Simulation summary

low-density non-crystalline InGaZnO4 (mass density 5.53 g/cm³), O atom (of a hydroxyl; neighbours Zn at 1.87 Å (which has 4 O), Zn at 1.93 Å (4 O); H at 0.989 Å; 0.99 Å from the defect) at interstitial H (charge +1; as a hydroxyl; nearest metals Zn at 2.4 Å, Zn at 2.5 Å, Zn at 2.7 Å, In at 3.1 Å and Ga at 3.4 Å), 1 eV broadening, energies calibrated against the measured ZnO peak by LAK with a full core hole on r²SCAN geometries (remark: such values missed their lab check; a learned potential made the glass; includes a lasting rearrangement of the glass) => onset of the O K-edge absorption (where the cross-section reaches 0.25 Mb) 532.96 eV, centroid of the O K-edge absorption (over 528 to 548 eV) 539.78 eV, peak energy of the O K-edge absorption (1st of 2 peaks) 535.6 eV, peak energy of the O K-edge absorption (2nd of 2 peaks) 539.1 eV